HSEsol run on Pb4H6Cl10Si4 (P-1), under an applied pressure of 3 GPa finished: calculated smallest direct gap = 2.767 eV